Calculated properties

RbRhS2 [R-3m] by DFT-HSE06 => computed electronic band gap 2.19 eV